{"compound": "Pb3AgBa", "space_group": "I4mm", "method": "LDA", "heat of formation [eV/atom]": -0.33}